Calculated properties

We ran r2SCAN on HSE06 geometries on substitutional manganese on the gallium site neighboring substitutional boron on the gallium site in wurtzite gallium nitride (P6_3mc) (charge 0, spin 2, about C1 symmetry, nucleus: Ga with 4 N at 1.94 to 1.96 Å, 3.24 Å from the atom with the most spin) and found that its nuclear quadrupole coupling constant (NQCC) of gallium-69 is 3.17 MHz and its spin-up minus spin-down electron count in the atom's Voronoi cell is 0.011 electrons.

We ran r2SCAN on substitutional magnesium on the indium site neighboring substitutional beryllium on the indium site in ZB indium phosphide (charge 0, Cs symmetry, local vibrational mode: the 5th highest of 11 found about its light atoms, mostly of atoms other than the defect's Be and Mg) (remark: the defect has a further local mode, which wasn't calculated; further local modes may be missing) and found that its fraction of the mode's kinetic energy on a P atom 2.21 Å from the defect's Be atom is 0.45, its fraction of the mode's kinetic energy on a P atom 2.24 Å from the defect's Be atom is 0.38, its fraction of the mode's kinetic energy on a P atom 2.19 Å from the defect's Be atom (larger fraction of 2 such atoms) is 0.05, its fraction of the mode's kinetic energy on a P atom 2.19 Å from the defect's Be atom (smaller fraction of 2 such atoms) is 0.05 and its fraction of the mode's kinetic energy localized on the defect's Be atom is 0.03.

When substitutional carbon on the zinc site in cubic zinc sulfide is calculated with r2SCAN with HSE06 band edges (remark: a charge may not be stable; the host's gap may be too narrow), the (−/2−) defect level above the top of the valence band is 3.26 eV and the (−/2−) defect level below the bottom of the conduction band is 0.11 eV.

When H at a subsurface interstitial site of Pt(111) (10.6 H/nm² adlayer (5 per cell), weakest-bound atom placed in its most stable position at most 2.15 Å beneath the surface, all others adsorbed) is calculated with BEEF-vdW on rescaled rev-vdW-DF2 geometries (remark: the same calculation in rev-vdW-DF2 missed its lab check on pure metals), the energy difference ΔE with respect to H at the surface adsorption site is 0.70 eV.

When an oxygen monovacancy neighboring substitutional gallium on the hafnium site in HZO (Pc) (polar orthorhombic phase, Hf and Zr in alternate (001) planes, charge -2, spin 1/2, on the O site with 2 Hf and 1 Zr at a mean 2.11 Å, about C1 symmetry, nucleus: O with 2 Zr at 2.10 to 2.15 Å and 1 Hf at 2.14 Å, 4.08 Å from the atom with the most spin) is calculated with PBEsol on HSE06 geometries, the a_iso(¹⁷O) is -12.2 MHz, the axial component of the ¹⁷O hyperfine tensor, (A∥ − A_iso)/2 is -1.91 MHz, the ¹⁷O NQCC is -1.08 MHz and the spin-up minus spin-down electron count in the atom's Voronoi cell is 0.015 electrons.

When Ge on Al's site next to Si on Al's site in wurtzite AlN (P63mc) (charge -1, spin 1/2, about Cs symmetry, nucleus: N with 3 Al at 1.83 to 1.87 Å and 1 Ge at 2.03 Å, 2.03 Å from the atom with the most spin, mean of 2 alike) is calculated with HSE06 (remark: this charge is never the stable one), the smallest-magnitude principal value of the ¹⁴N hyperfine tensor is 3.48 MHz, the principal component of A(¹⁴N) with the second-largest magnitude is 3.63 MHz, the largest-magnitude principal value of the ¹⁴N hyperfine tensor is 9.77 MHz and the core contribution to A_iso(¹⁴N) is -1.47 MHz.

We ran HSE06 on r2SCAN geometries on an O atom (bonded to 1 In and 2 Ga; 2.61 Å from the defect) at an O vacancy with one H 3.9 Å away (charge -1; as H on metal; the missing O was bonded to 1 In, 2 Ga and 1 Zn; the metals nearest to the vacant site are Ga at 1.8 Å, In at 2.0 Å, In at 2.2 Å, Zn at 2.5 Å and In at 3.2 Å) in amorphous In-Ga-Zn oxide (In:Ga:Zn = 1:2:1) (remark: such values missed their lab check; a learned potential made the glass; the structure isn't a minimum in HSE06; metals trap two of the electrons, and in HSE06 such forms are almost never as stable as charge +1) and found that its C_Q(¹⁷O) is 6.48 MHz.

We ran G0W0@ωB97X-D3(BJ)//ωB97X-D3(BJ) on gaseous CrO (name: chromium monoxide) (remark: not checked against measurements) and found that its ionisation energy of occupied level 1, counted from the highest, degenerate levels grouped is 8.1 eV, its ionisation energy of occupied level 2, counted from the highest, degenerate levels grouped is 8.2 eV, its ionisation energy of occupied level 3, counted from the highest, degenerate levels grouped is 10.2 eV, its ionisation energy of occupied level 4, counted from the highest, degenerate levels grouped is 11.0 eV, its ionisation energy of occupied level 5, counted from the highest, degenerate levels grouped is 11.4 eV and its ionisation energy of occupied level 6, counted from the highest, degenerate levels grouped is 11.7 eV.